Simulation summary

gaseous Si(NiPr2), name: (diisopropylamido)silicon; binary-encounter-Bethe (BEB) theory on Hartree-Fock orbitals with an ωB97M-V threshold (remark: not checked against measurements); total electron-impact ionization cross section at 50 eV 20.6 Å²; total electron-impact ionization cross section at 70 eV 21.6 Å²; total electron-impact ionization cross section at 100 eV 20.7 Å²; total electron-impact ionization cross section at 200 eV 16.2 Å²; total electron-impact ionization cross section at 500 eV 9.36 Å²; total electron-impact ionization cross section at 1000 eV 5.64 Å²